Calculated properties

Q: What does r2SCAN+rVV10 give for the reaction Zn-O + NH3 → Zn-NH2 + H-O of one molecule with one Zn-O bond in amorphous ZnSnO3 (at one 2.1 Å bond picked as typical, with the attacked Zn bonded to 6 O, and the leaving O to 3 Zn and 1 Sn at angles of 89°, 107° and 148° to the bond) (remark: barely checked against measurements; a learned potential made the glass; other bonds change too; probably about 0.2 eV too low, to judge by coupled cluster on molecules; the search is unsure in glasses with a metal; includes the molecule's move from another atom, where it may react more easily)?
A: The activation barrier ΔE‡ referenced to the molecule's most stable precursor state at the bond is 0.54 eV.

Q: What does hybrid DFT (HSE06) give for the H(i)-Ti(Al) complex in wurtzite AlN (charge +1, spin 1/2, about Cs symmetry, nucleus: Ti with 4 N at 1.94 to 2.14 Å, part of the defect and with the most spin) (remark: transition-metal guests' couplings missed their lab check; this charge is never the stable one; much of the isotropic part may be the PAW potential's error; the orbital term is left out, and may be large)?
A: The ⁴⁷Ti hyperfine matrix eigenvalue with the smallest absolute value is 15.7 MHz, the principal titanium-47 hyperfine parameter of intermediate magnitude is 36.1 MHz, the principal titanium-47 hyperfine parameter of greatest magnitude is 72.7 MHz and the core-polarization contribution to the ⁴⁷Ti isotropic hyperfine coupling is 56.4 MHz.